Computed values

a (100)-oriented CsMoFeP2 surface (I-4m2) (thickness t = 7.9 Å) was studied in PBE, where its work function equals 3.5 eV.